Simulation summary

According to optB88-vdW//rev-vdW-DF2, bromine-assisted activation H$_{2}$* + Br* → HBr* + H* on Mo(110) precovered with 3.6 Br per nm² (surface cell area 1.12 nm²) (remark: the same calculation in rev-vdW-DF2 missed its lab check on clean surfaces' barriers; no saddle was found on the path) has an energy of the proposed path's top above the separately adsorbed reactants of 1.87 eV and an energy of the proposed path's top above the separately adsorbed products of 0.50 eV.
At the r²SCAN-D4//ωB97X-D3(BJ) level, an intermediate complex in the ligand exchange ScBr$_{3}$ + AlH$_{3}$ → ScHBr$_{2}$ + AlH$_{2}$Br in the gas phase (spin multiplicity 1, containing both the breaking and the forming bonds) (remark: not checked against measurements) shows an enthalpy at 298 K relative to the separated reactants of -147.7 kJ/mol.
At the DFT-r2SCAN level, the Sc vacancy on Al/Sc-terminated L12 Al3Sc(211) (ideal cut, lowest-energy termination) (remark: this method missed its lab check on pure metals' adatoms) shows a migration barrier (along [01-1]) of 2.21 eV, an activation energy of diffusion, formation plus migration (along [01-1], stoichiometric crystal at 300 °C) of 2.85 eV and a migration barrier counted from the lowest metastable state on its path (along [01-1]) of 1.50 eV.
According to DFT-r2SCAN, an In atom (bonded to 6 O; 3.53 Å from the defect) at interstitial H (charge -1; as H on metal; nearest metals Zn at 1.7 Å, In at 1.9 Å, In at 2.8 Å, Zn at 3.0 Å and Zn at 3.2 Å) in non-crystalline In–Ga–Zn oxide with [In]:[Ga]:[Zn] = 3:1:2 (remark: such values missed their lab check, which had only other elements; a learned potential made the glass; usually not the lowest form at this charge; includes a lasting rearrangement of the glass) has a quadrupole coupling C_Q of ¹¹⁵In of 85 MHz and a field-gradient asymmetry η of 0.67.
According to r²SCAN+rVV10, the polar Pca2₁ phase of HfO$_{2}$ with 6.25 cat.% Ce (σ = 0, Hf$_{30}$Ce$_{2}$O$_{64}$ SQS (one configuration), lowest path found for P reversal of 32 f.u., no constraint on the path) (remark: not checked against measurements) has a switching barrier of 56.9 meV per formula unit.
At the r²SCAN with HSE06 band edges level, a Sc substitutional on In (ScIn) in bixbyite In$_{2}$O$_{3}$ (Ia$\bar{3}$) (Wyckoff position 24d, coordinated by 6 O at an average distance of 2.19 Å) (remark: a further charge may be stable) shows an only stable charge of 0.00 e.
At the CCSD(T)//ωB97X-D3(BJ) level, gaseous TaS (name: tantalum monosulfide) (remark: not checked against measurements; includes a large, rough spin-orbit shift; a ground state's spin is unsure) shows an adiabatic electron affinity of 1.21 eV.
At the scalar-relativistic Hartree-Fock level, a single gas-phase pair of neutral Au and Tl atoms (lowest state identified, atoms colliding head-on, vs. initial relative kinetic energy) (remark: not checked against measurements) shows a distance of closest approach (at 300 eV) of 1.064 Å, a distance of closest approach (at 1000 eV) of 0.804 Å and a distance of closest approach (at 3000 eV) of 0.602 Å.